According to r2SCAN with HSE06 band edges, C on P's site in InAl3P4 in P-43m (an ordered alloy) (remark: this method missed its lab check) has an upper limit of the stable charge-state range of 0.00 e and a q_min (lowest stable charge state) of -1 e.
According to HSE06 hybrid DFT, As on O's site in cubic SrTiO3 in Pm-3m (remark: not checked against measurements) has an upper limit of the stable charge-state range of 7 e.
According to DD-RSH-CAM, Er_Si in Si2CN4 in Aea2, no. 41 (remark: this method missed its lab check) has an upper limit of the stable charge-state range of 3 e and a q_min (lowest stable charge state) of -1 e.
At the r2SCAN with HSE06 band edges level, Ir on Ge's site in rutile GeO2 in P42/mnm shows an upper limit of the stable charge-state range of 2 e and a q_min (lowest stable charge state) of -1 e.